Calculated properties

dissociation of adsorbed SiH₃N(CH₃)₂ into adsorbed SiH₂N(CH₃)₂ and H on CO-precovered Ni/Si-terminated NiSi(111) (8.6 CO/nm²), 1.16 nm² cell; harmonic transition-state theory on optB88-vdW//rev-vdW-DF2 (remark: the same calculation in rev-vdW-DF2 missed its lab check on clean surfaces' barriers; the barrier may be too high, as the path starts above the reactants' lowest state; the surface itself rearranges; the layer rearranges into a higher form than its reference, and a lower one may exist; may be too fast, as any rise to the separated fragments isn't counted); decadic logarithm of the reactive sticking coefficient at 300 °C in the absence of blocking by the layer: -8.2
(101)-oriented α-cristobalite SiO₂ with 4.9 × 10¹⁴ surface F atoms/cm², N atom (bonded to 2 C and Sn; one of 3 alike) of intact adsorbed Sn(NMe2)4, coverage 0.61 per nm²; r2SCAN ΔSCF on r2SCAN+rVV10 geometries (remark: not checked against measurements); N 1s core-level shift relative to N bonded to 2 C and Sn in gas-phase Sn(NMe2)4: 0.81 eV; initial-state N 1s CLS (ref.: N bonded to 2 C and Sn in gas-phase Sn(NMe2)4): 1.49 eV; screening part of the nitrogen 1s chemical shift, ref. N bound to 2 C and Sn in gaseous TDMASn: -0.68 eV
a regular Ge-Ge bond with added 2 F near the interface of nitrided GeO2 on Ge(001), 1.1 Å into the Ge from interface 2; HSE06 hybrid DFT (remark: one site in one model); total spin magnetic moment (q = 0): 0.00 μ_B
a-InGaZnO₄, reaction Ga-O + NH3 → Ga-NH2 + H-O of one molecule with one Ga-O bond, at one 1.84 Å bond picked as typical, with the attacked Ga bonded to 4 O, and the leaving O to 2 Ga and 1 Zn at angles of 111° and 113° to the bond; r2SCAN+rVV10 (remark: barely checked against measurements; a learned potential made the glass; other bonds change too; probably about 0.2 eV too low, to judge by coupled cluster on molecules; the search is unsure in glasses with a metal; includes the molecule's move from another atom, where it may react more easily; the attacked bond doesn't fully break); activation energy relative to the molecule's lowest-energy state next to the bond: 1.54 eV
excess Cd atom dissolved in porous OSG (SiCOH) at two methyl groups per three Si, charge +2, mean over cells' lowest sites; r2SCAN meta-GGA (remark: this method missed its lab check; the glass is a bond-switching model); distance from Cd to its nearest neighbor: 2.25 Å
polar orthorhombic HfO₂ [Pca2₁], point defect Sc(Hf), charge 0, spin 1/2, about C1 symmetry, nucleus: Hf with 7 O at 2.03 to 2.25 Å, 2.25 Å from the atom with the most spin; HSE06 hybrid DFT (remark: a lower, rearranged state exists; the electron may be partly the host's own; the isotropic part lacks core polarization); ¹⁷⁷Hf isotropic hyperfine parameter a_iso: -14.8 MHz; ¹⁷⁷Hf anisotropic hyperfine parameter b (A∥ = a + 2b): -0.70 MHz
gas-phase formation of Ta(CH₃)₂Cl₃ and Si(CH₃)₄ from Ta(CH₃)₃Cl₂ and SiCl(CH₃)₃ via ligand exchange; transition-state theory with Eckart tunneling on r2SCAN-D4//ωB97X-D3(BJ) (remark: not checked against measurements); log₁₀[k∞(100 °C)/(cm³ molec⁻¹ s⁻¹)]: -40.4; log₁₀[k∞(200 °C)/(cm³ molec⁻¹ s⁻¹)]: -35.2; log₁₀[k∞(300 °C)/(cm³ molec⁻¹ s⁻¹)]: -31.8; log₁₀[k∞(400 °C)/(cm³ molec⁻¹ s⁻¹)]: -29.4
reaction Ru(dmbd)* → Ru* + dmbd* on Al/Ru-terminated RuAl(110), dmbd: 2,3-dimethylbutadiene; harmonic transition-state theory on r2SCAN+rVV10//rev-vdW-DF2 (remark: the same calculation in rev-vdW-DF2 missed its lab check on barriers; a much lower path may exist; DFT didn't follow the whole path; the slab's lower magnetic state isn't used); log10 k_fwd (s⁻¹) at 200 °C: -0.7; log10 k_fwd (s⁻¹) at 300 °C: 1.2; log10 k_fwd (s⁻¹) at 400 °C: 2.6; log10(k_rev/s⁻¹) at 300 °C, per site at unit coverages: 4.2
t-Hf₀.₅Zr₀.₅O₂ (101) slab in vacuum (P42/nmc, 5 cation layers), indexed on a 3.6 × 3.6 × 5.2 Å cell, Hf and Zr in alternate planes, with 1 NH3 taken up on each face per 45 Å² cell; r2SCAN+rVV10 (remark: not checked against measurements; the bare film is only metastable; it may have no barrier to the lower form; sensitive to the arrangement of H; only metastable); ionization potential change ΔI compared with the bare slab (bulk valence band top to vacuum level, both faces averaged): -1.44 eV
fourth transition state in the aqueous cleavage of the Si-N bond of SiF3-N(SiH3)2 (a cluster model of silicon nitride) by H2O2 (keeping its O-O bond), 3 further explicit waters, etchant at 1 mol/L, associative path; at this point: Si-O forms; B3LYP-D4/C-PCM; Si–N distance to the leaving group: 1.959 Å; imaginary frequency magnitude: 69 cm-1; forming Si–O bond distance: 2.576 Å; ∠(incoming group···central atom–leaving group): 86 °
amorphous In-Zn-O with In:Zn = 1:2, Zn atom (bonded to 3 O; to 4 O without the defect; 2.19 Å from the defect) at an O vacancy holding one H (charge -1; as H on metal; the missing O was bonded to 5 Zn; nearest metals Zn at 1.8 Å, Zn at 1.9 Å, Zn at 2.1 Å, Zn at 2.2 Å and Zn at 2.3 Å); r2SCAN meta-GGA (remark: such values missed their lab check; a learned potential made the glass; it may ionize in a larger cell; metals trap two of the electrons, and in HSE06 such forms are almost never as stable as charge +1); ⁶⁷Zn quadrupole coupling C_Q (eQV_zz/h): 40.1 MHz; electric-field-gradient (EFG) asymmetry η: 0.35
Si(OH)₃-OH + OH⁻ in water (Si-O bond cleavage), 1 further explicit water, etchant at 1 mol/L, associative path; DLPNO-CCSD(T)/CBS//B3LYP-D4 plus ωB97M-V/SMD solvation (remark: this method missed its lab check; with so few waters the barrier may be far off); Gibbs energy of activation at 25 °C taken as the largest increase from the reactants or any preceding minimum: 51.3 kJ/mol; log10(k_Eyring/s⁻¹) per bond at 25 °C with 1 mol/L etchant: 3.8